Computed values

clean Si(001)-2×1, reaction BH3(g) → BH2* + H* (dissociative adsorption; BH2 goes to the Si atom and H to the P atom) at the two atoms of one dimer (bare Si and bare P), 2.36 nm² cell
functional: transition-state theory on r²SCAN+rVV10
remark: this method missed its lab check on barriers; a lower path may exist
log10 of the rate constant of crossing the barrier in s⁻¹ (from the adsorbed state, 400 °C): 6.3
log10 of the rate constant of crossing the barrier in s⁻¹ (from the adsorbed state, 600 °C): 8.1
log10 of the rate constant of crossing the barrier in s⁻¹ (from the adsorbed state, 800 °C): 9.2
log10 of the rate constant of crossing the barrier in s⁻¹ (from the adsorbed state, 1000 °C): 10.0

single gas-phase pair of neutral Cr and Tl atoms, most stable electronic state found
functional: scalar-relativistic r²SCAN
highest occupied orbital energy (0.3 Å apart): -2.05 eV
highest occupied orbital energy (0.35 Å apart): -2.57 eV
highest occupied orbital energy (0.4 Å apart): -4.34 eV
highest occupied orbital energy (0.45 Å apart): -4.54 eV
highest occupied orbital energy (0.5 Å apart): -4.70 eV
highest occupied orbital energy (0.6 Å apart): -4.17 eV

interstitial H in a stack of amorphous HfO2 and amorphous SiO2 between TiN(001) electrodes with 1.7 more O per nm², 3.2 Å inside the electrode from interface 1 (with the amorphous HfO2), 8.6×10¹³ per cm²
functional: DFT-PBEsol
remark: one site in one model; only its sign was checked against measurements
shift of the electron barrier (positive if the effective work function rises): -0.01 eV

Pt_Rh in RhAl(110) (Al/Rh-terminated, site depth 0.2 Å)
functional: r²SCAN+rVV10 on rescaled rev-vdW-DF2 geometries
remark: the same calculation in rev-vdW-DF2 missed its lab check on pure metals
substitution energy (Pt taken from solid Pt, Rh returned to solid Rh): -0.51 eV
segregation energy (from the like site 4.3 Å deep, negative if this site is favored): -0.82 eV

slab model of the orthorhombic Pca21 HfO2 (100) surface (free-standing, 2 cation layers), bulk P ∥ c, clean slab
functional: r²SCAN+rVV10
remark: not checked against measurements; the film left that phase as it relaxed, and what it became depends on the search; the k-mesh can miss a band edge
ionisation energy (mean of both faces): 7.75 eV
electron affinity (mean of both faces): 3.10 eV
calculated band gap (counting any surface states): 4.65 eV

gas-phase ion-pair formation e⁻ + InMe(dmp) → InMe⁻ + dmp⁺ (rearranged) + e⁻, dmp: 3-dimethylaminopropyl
functional: PBE0-D3(BJ)//ωB97X-D3(BJ)
remark: not checked against measurements
thermochemical threshold energy at 0 K: 6.31 eV

second intermediate in the aqueous cleavage of the Si-N bond of SiF3-NHSiH3 (a cluster model of silicon nitride) by two HF, 3 further explicit waters, etchant at 1 mol/L, its parts already together, associative path; at this point: adduct
functional: B3LYP-D4/C-PCM
Si-N distance (bond to the leaving group): 1.908 Å

Si2Cl6 on clean RuAl(110), undissociated, 1.00 molecules/nm²
functional: r²SCAN+rVV10
remark: at best metastable, as a reacted form is lower in r2SCAN+rVV10
deformation energy of the surface: 0.16 eV
deformation energy of the adsorbate: 0.17 eV
interaction energy of the deformed adsorbate and surface: -1.83 eV
nonlocal dispersion term of the adsorption energy: -0.75 eV

otherwise clean GaN(10-10), reaction Al(CH3)2* → AlCH3* + CH3* (decomposition of an adsorbed fragment; the group's CH3 moves to a surface Ga atom that is three or more bonds from its site, and its Al atom bonds to a surface N atom that is two bonds from its site) at two bonded surface atoms (Ga-H and N-Al(CH3)2), 1.32 nm² cell
functional: HSE06-D3(BJ)//r²SCAN+rVV10
remark: not checked against measurements
reaction energy: -0.50 eV

InGaZnO4 with an amorphous structure, O atom (bonded to 1 In and 2 Ga; 2.64 Å from the defect) at interstitial H (charge -1; as H on metal; nearest metals Zn at 1.6 Å, Zn at 1.7 Å, Ga at 2.5 Å, Ga at 2.8 Å and In at 3.5 Å)
functional: HSE06 on r²SCAN geometries
remark: such values missed their lab check; a learned potential made the glass; usually not the lowest form at this charge; includes a lasting rearrangement of the glass
quadrupole coupling C_Q of ¹⁷O: 6.01 MHz

Si/Ti-terminated Ti5Si3(0001) with adsorbed SiHCl3
functional: rev-vdW-DF2
remark: the program warned about an electronic state
shortest bond from adsorbate Cl to surface Ti: 2.37 Å
shortest bond from adsorbate Si to surface Ti: 2.49 Å
shortest bond from adsorbate H to surface Ti: 1.84 Å
longest Cl-Si bond length within the adsorbate: 2.47 Å
Si-H bond length within the adsorbate: 1.63 Å

O vacancy near the interface of monoclinic-phase ZrO2(001) on an amorphous SiO2 layer, site with 1 Si and 1 Zr neighbors in amorphous SiO2, 0.6 Å away from interface 1
functional: DFT-HSE06
remark: one site in one model; this method missed its lab check
transition level above valence band of monoclinic ZrO2 (+2/0): 4.23 eV
transition level below conduction band of monoclinic ZrO2 (+2/0): 0.98 eV
transition level above valence band of amorphous SiO2 (+2/0): 4.76 eV
transition level below conduction band of amorphous SiO2 (+2/0): 2.71 eV
transition level above valence band of monoclinic ZrO2 (0/-1): 4.99 eV
transition level below conduction band of monoclinic ZrO2 (0/-1): 0.21 eV